Computed values

Within DFT (PBEsol), a (100) slab of orthorhombic PtRu (Pmn2₁, no. 31) (thickness t = 6.8 Å) is found to have a theoretical band gap of 0.00 eV.
Within TPSS, CdHgTe2 (Pmn21) (remark: doubtful: the gap is so narrow that the bands may be crossed or inverted) is found to have a theoretical band gap of 0.13 eV.